Simulation summary

| formula | symmetry | system | functional | remark | E$_{surf}$ [J/m²] |
|---|---|---|---|---|---|
| Dy3Er3Pb2B2 | Amm2 | (101) surface | r2SCAN meta-GGA | - | 1.02 |
| monoclinic titanium tungsten oxide (TiWO$_{4}$) | P2$_{1}$/m | (100)-oriented surface | r2SCAN meta-GGA | - | 0.82 |
| monoclinic LiZnTiVN$_{4}$(010) surface | Pc | - | r2SCAN meta-GGA | - | 1.61 |
| Ba2NiTeO6 | P-3m1 | (10-11) surface | r2SCAN+U | - | 0.89 |
| monoclinic cadmium vanadium oxide (CdV$_{4}$O$_{11}$) | C2/m | (100)-oriented surface | r2SCAN meta-GGA | - | 0.28 |
| Mo3C2 | Pnnm | (101) surface | r2SCAN meta-GGA | - | 2.33 |
| orthorhombic zinc beryllium telluride (ZnBeTe$_{2}$) | Pna2$_{1}$ | (120)-oriented surface | r2SCAN+rVV10 | - | 0.45 |
| Rh2Te | I4/mmm | (114) surface | r2SCAN meta-GGA | - | 1.00 |
| trigonal Cu$_{2}$ZnGaSi$_{2}$P$_{3}$S$_{3}$(10-11) surface | P3$_{1}$ | - | r2SCAN+rVV10 | - | 1.10 |
| LiMg2Ga4 | I4/mmm | (107) surface | r2SCAN meta-GGA | - | 0.58 |
| orthorhombic zirconium tin oxide (ZrSnO$_{4}$) | Cmmm | (100)-oriented surface | r2SCAN meta-GGA | - | 1.31 |
| rhombohedral cobalt platinum silicide (Co$_{3}$PtSi$_{4}$) | R3 | (2-1-13)-oriented surface, no spin | r2SCAN meta-GGA | - | 1.40 |
| tetragonal zinc zirconium tungsten oxide (ZnZr$_{2}$WO$_{8}$) | I-42m | (105)-oriented surface | DFT (PBEsol) | - | 0.90 |
| rhombohedral ordered Sn$_{0.5}$Ge$_{0.5}$(11-26) surface | R-3m | - | r2SCAN meta-GGA | - | 0.82 |
| tetragonal GeTe$_{4}$(312) surface | I-42d | - | r2SCAN+rVV10 | may be polar | 0.33 |
| triclinic CsNaY$_{3}$(O$_{2}$)F$_{9}$(010) surface | P1 | - | r2SCAN+rVV10 | - | 0.60 |
| tetragonal NaCu$_{2}$AsSe$_{4}$(101) surface | I-42m | - | r2SCAN meta-GGA | may be polar | 0.32 |
| HfZrCu | P4/nmm | (001) surface | r2SCAN meta-GGA | - | 2.30 |
| tetragonal Fe-Co-Be compound FeCoBe$_{2}$(112) surface | I4/mmm | - | r2SCAN meta-GGA | - | 2.32 |
| Au2Cd3 | Cmcm | (100) surface | r2SCAN meta-GGA | - | 0.72 |
| ThNi2Si2 | P4/nmm | (112) surface, no spin | r2SCAN meta-GGA | - | 1.70 |
| NiZnAl4 | P4/mcc | (210) surface, no spin | r2SCAN meta-GGA | - | 1.27 |
| tetragonal Er-Sc-Nb-Ru compound ErScNb$_{2}$Ru$_{4}$(100) surface | P4/mmm | - | r2SCAN meta-GGA | - | 2.23 |
| rhombohedral ordered W$_{0.5}$Mo$_{0.5}$O$_{3}$(10-11) surface | R3 | - | r2SCAN meta-GGA | - | 0.53 |
| tetragonal KLa$_{2}$Sc$_{2}$Ru$_{2}$As$_{2}$O$_{5}$(101) surface | I4/mmm | - | r2SCAN meta-GGA | - | 1.28 |
| rhombohedral Cs-Mg-Tl-Sn compound Cs$_{6}$MgTl$_{6}$Sn$_{6}$(11-20) surface | R-3 | - | r2SCAN meta-GGA | - | 0.16 |
| ScHfB4 | P6/mmm | (11-24) surface | r2SCAN meta-GGA | - | 3.05 |
| tetragonal Lu-Hf-Pt-Sn compound Lu$_{3}$HfPt$_{4}$Sn$_{4}$(102) surface | I-42m | - | r2SCAN meta-GGA | - | 1.42 |
| rhombohedral Hf$_{3}$CN(11-26) surface | R-3 | - | r2SCAN meta-GGA | - | 2.26 |
| KAu3SnSi2Te6 | P312 | (21-30) surface | r2SCAN+rVV10 | - | 0.33 |
| orthorhombic barium zinc arsenide (BaZn$_{2}$As$_{2}$) | Pnma | (102)-oriented surface | r2SCAN+rVV10 | - | 0.85 |
| monoclinic Li$_{5}$Ni$_{4}$GaTi$_{2}$O$_{12}$(021) surface | C2 | - | r2SCAN meta-GGA | - | 1.28 |